Computed values

P42/nmc tetragonal HfO2 containing 6.25% silicon and 6.25% tin on the metal sites (unstressed, disorder represented by a single Hf28Si2Sn2O64 quasirandom cell) was studied in r2SCAN+rVV10 (remark: the tetragonal cell is distorted, and is tetragonal only on average), where its ECN(O) equals 2.9 and its mean bond length around O equals 2.062 Å.
An ordered monolayer of the phosphonic acid C6H7O3P (R-PO(OH)2 → RPO3H* + H*, R = phenyl, H* on a surface anion) on bare tetragonal SrTiO3(001), SrO-ended (2.2 molecules/nm², 2 per cell) was studied in r2SCAN+rVV10 on rev-vdW-DF2 geometries (remark: not checked against measurements; protons moved, so the layer isn't quite the equation's product; includes a rearrangement of the surface), where its energy change per molecule on reaction of the gas with the uncoated surface (negative if energy is released) equals -3.88 eV.
Within GGA-PBEsol, Ru on Mo at the coincident-site interface of tetragonal MoSi2 (110) and β Si3N4 (0001) (one solute atom per 0.53 nm², with Si3N4 strained 3.1% and 2.8% to fit a 3:1 surface-cell match at 29.9° rotation) (remark: the same calculation in r2SCAN missed its lab check; an idealized interface, with no sites tried inside the Si3N4; the fracture surfaces are metastable) is found to have a Rice-Wang embrittlement energy per solute atom, signed negative for embrittlers and positive for cohesion enhancers, solute ending up on the MoSi2 fracture surface of 0.65 eV.
Within r2SCAN with semicore states, a Zn atom (bonded to 4 O at 1.90 to 2.00 Å) in amorphous indium gallium zinc oxide with an atomic ratio of In:Ga:Zn = 5:1:6 (quenched structure 6, no defects) (remark: such values missed their lab check; a learned potential made the glass) is found to have a ⁶⁷Zn quadrupolar coupling constant C_Q of -13.7 MHz.
the reaction MoO2(acac)2* + O* → MoO2(acac)* + CH3C(O)2CHC(CH3)O* on Mo(321) (acac: acetylacetonate) was studied in r2SCAN+rVV10//rev-vdW-DF2 (remark: this method puts whole depositions too far uphill), where its reaction energy with each species adsorbed separately equals -0.78 eV.
An F atom (bonded to Si of the surface; F-surface Si 1.61 Å) of reacted CF4 (split into CF2 (on N) and 2 × F (on Si)) on clean β-Si3N4(0001) surface (adsorbed at a surface density of 0.67 × 10¹⁴ per cm²) was studied in PBEsol ΔSCF on r2SCAN+rVV10 geometries (remark: its lab check passed, but had no case like this; the surface is metastable, as it has a lower form; other products may be lower), where its F 1s core-level binding energy (CLBE, from the surface's pre-adsorption vacuum level, aligned to one measured peak) equals 691.58 eV.
Within rev-vdW-DF2, CH2 on PF3-precovered Ru(0001) (2.9 PF3/nm²) (surface cell area 1.02 nm²) is found to have a total net Bader charge summed over the adsorbate atoms of -0.41 e, a work function change upon adsorption, ΔΦ of -0.16 eV and a highest adsorbate normal-mode frequency (harmonic approximation) of 2960 cm-1.
Within r2SCAN meta-GGA, an In atom (neighbours O at 2.08, 2.10, 2.20 and 2.25 Å; H at 1.79 Å; nearest metal In at 3.17 Å; 1.79 Å from the defect) at interstitial H (charge -1; as H on metal; nearest metals In at 1.8 Å, In at 2.3 Å, Ga at 2.5 Å, In at 3.2 Å and Ga at 3.5 Å) in non-crystalline In-Ga oxide of metal composition In:Ga = 2:1 (remark: not checked against measurements; a learned potential made the glass; usually not the lowest form at this charge; without the cell's charged background, about 0.2 eV higher per unit of positive charge; with the core hole its sign may differ) is found to have an initial-state indium 1s core-electron binding energy minus its mean value in the film without defects of -0.41 eV and a ΔEB(In 1s, initial state) with respect to the same site in the defect-free cell of -0.43 eV.